PBE+D3(BJ) run on Mo3NbS4Se4 in #156, +1.5% biaxial strain in the (0001) plane finished: volume = 19 Å³/atom